Within r2SCAN+U, tetragonal Cs4RbNp3O12 (space group I4/mmm) is found to have a net magnetization of 0.0 μB/atom.
Within r2SCAN+rVV10, Cs2PuI2Cl4 (space group C2/m) is found to have a net magnetization of 0.0 μB/atom.